{"compound": "Ba₈RhAu₄", "space_group": "R3̄m", "system": "neutral Rh_Au (site 1 of 2), supercell of 26 atoms", "method": "HSE", "D(E) averaged from about 0.4 eV below to about 0.4 eV above EF [states/eV per atom]": 0.644}
{"compound": "Ca₈Rh", "space_group": "Fm3̄m", "method": "PET-OMat-S (machine-learned potential)", "remark": "without LO-TO splitting", "highest optical phonon frequency at Γ [cm^-1]": 210}